Calculated properties

We ran DFT-PBEsol on a neutral Va_Ge center (next to 4 Ge) in Ge3Si11 [R3m, #160] (42 atoms/cell) (remark: doubtful) and found that its net μ_spin per cell is 0.214 μB and its maximum spin magnetic moment on a single atom is 0.020 μB. We ran PBEsol+U on a neutral O_i center in MnO (manganese(II) oxide) [R-3m, #166] (28 atoms/cell) and found that its net μ_spin per cell is 2 μB and its maximum spin magnetic moment on a single atom is 4.522 μB. We ran vdW-DF2 on a N_O center in cubic perovskite barium zirconate (N doping level: 4.17%) and found that its net μ_spin per cell is 1 μB and its maximum spin magnetic moment on a single atom is 0.709 μB. When a neutral Ga vacancy (site 1 of 2) in ScGa2AlO6 [Cm] (30-atom cell) is calculated with DFT (LDA) (remark: doubtful), the net μ_spin per cell is 3 μB and the maximum spin magnetic moment on a single atom is 0.729 μB. We ran vdW-DF-C09 on an Au_Mg center in ordered Mg0.5Zn0.5O [P-4m2, #115] (1-in-8 doping, with +2% equibiaxial strain parallel to (001)) and found that its net μ_spin per cell is 1 μB and its maximum spin magnetic moment on a single atom is 0.333 μB. When a N_O center (4-fold site) in SnZn2GeO6 [R3, #146] (1 out of 24) is calculated with DFT-r2SCAN, the net μ_spin per cell is 1 μB and the maximum spin magnetic moment on a single atom is 0.620 μB. We ran PW91 on a neutral As interstitial in InAlPAs [R3m] (28-atom cell) and found that its net μ_spin per cell is 0.991 μB and its maximum spin magnetic moment on a single atom is 0.292 μB. When a Li_Cd center (site 5 of 5) in Zn2Cd5SSe6 [R3m, #160] (Li doping level: 20%) is calculated with PBE+D3(BJ) (remark: doubtful: the moment doesn't fit the electron count, so bands are partly filled on this k-mesh), the net μ_spin per cell is 0.511 μB and the maximum spin magnetic moment on a single atom is 0.179 μB. We ran WC on an I_S center in a sheet of MoS2 (molybdenum disulfide) (I doping level: 7.14%) and found that its net μ_spin per cell is 1 μB and its maximum spin magnetic moment on a single atom is 0.275 μB. We ran DFT-PBE on a Ge_Ga center in ordered Ga0.5Al1.5O3 [R3, #146] (1 out of 4) and found that its net μ_spin per cell is 0.996 μB and its maximum spin magnetic moment on a single atom is 0.338 μB. When a neutral H_i center in Sn3TiO8 [Cmmm, #65] (24 atoms/cell) is calculated with DFT-PBEsol (remark: doubtful), the net μ_spin per cell is 0.318 μB and the maximum spin magnetic moment on a single atom is 0.159 μB. We ran DFT-PBEsol on an As_Te center (5-fold site) in LaOBiTe2 [Cmme, #67] (1 out of 12) (remark: doubtful) and found that its net μ_spin per cell is 0.252 μB and its maximum spin magnetic moment on a single atom is 0.078 μB. When a Sb_Mg center in SOD-magnesium oxide (1 out of 12) is calculated with DFT-PBE, the net μ_spin per cell is 1 μB and the maximum spin magnetic moment on a single atom is 0.207 μB. We ran optB86b-vdW on a neutral H_i center in MoWS2Te2 [P-6m2, #187] (24 atoms/cell) (remark: doubtful) and found that its net μ_spin per cell is 0.023 μB and its maximum spin magnetic moment on a single atom is 0.006 μB. We ran PBE+D3(BJ) on Cl substituting for S (site 2 of 3) in Na2Sr2CS [P-6] (1 in 6) (remark: doubtful: the moment doesn't fit the electron count, so bands are partly filled on this k-mesh) and found that its net μ_spin per cell is 0.555 μB and its maximum spin magnetic moment on a single atom is 0.040 μB. When a Ge_In center in wurtzite indium phosphide [P63mc, #186] (1 out of 18) is calculated with r²SCAN+rVV10 (remark: doubtful), the net μ_spin per cell is 0.250 μB and the maximum spin magnetic moment on a single atom is 0.028 μB. When a N_O center (site 5 of 6) in ordered W0.75Mo0.25O3 [P4mm, #99] (N doping level: 8.33%) is calculated with PBE+rVV10L, the net μ_spin per cell is 0.942 μB and the maximum spin magnetic moment on a single atom is 0.291 μB. We ran DFT-PBE on a Ge_Ga center (site 2 of 3) in ordered FeGa1.5Al1.5 [P2/m, #10] (1 out of 12) (remark: doubtful: the moment doesn't fit the electron count, so bands are partly filled on this k-mesh) and found that its net μ_spin per cell is 0.711 μB and its maximum spin magnetic moment on a single atom is 0.111 μB. When a neutral Va_Si center (site 3 of 4) in GeSi2 [P-1, #2] (24 atoms/cell) is calculated with optB86b-vdW (remark: doubtful), the net μ_spin per cell is 0.110 μB and the maximum spin magnetic moment on a single atom is 0.016 μB. We ran PBE+D3(BJ) on a Sb_Sn center in SnHfSe4 [P-3m1, #164] (1 out of 4) (remark: doubtful: the moment doesn't fit the electron count, so bands are partly filled on this k-mesh) and found that its net μ_spin per cell is 0.698 μB and its maximum spin magnetic moment on a single atom is 0.076 μB. We ran r²SCAN+rVV10 on a N_O center (site 2 of 2) in HfFe2ZnO6 [R3, #146] (1 out of 24) and found that its net μ_spin per cell is 1 μB and its maximum spin magnetic moment on a single atom is 3.794 μB. When an In_Ge center (site 3 of 5) in ordered Ge2.5Si0.5N4 [Pm, #6] (In doping level: 20%) is calculated with BLYP+D3 (remark: doubtful: the moment doesn't fit the electron count, so bands are partly filled on this k-mesh), the net μ_spin per cell is 0.852 μB and the maximum spin magnetic moment on a single atom is 0.264 μB. We ran DFT-r2SCAN on a neutral Va_Si center in ordered Ge0.5Si0.5O2 [Cmmm, #65] (24 atoms/cell) and found that its net μ_spin per cell is 3.968 μB and its maximum spin magnetic moment on a single atom is 0.483 μB. We ran DFT (LDA) on a N_O center (site 8 of 8) in ordered Hf0.75Zr0.25O2 [P1, #1] (1 out of 16) and found that its net μ_spin per cell is 1 μB and its maximum spin magnetic moment on a single atom is 0.484 μB.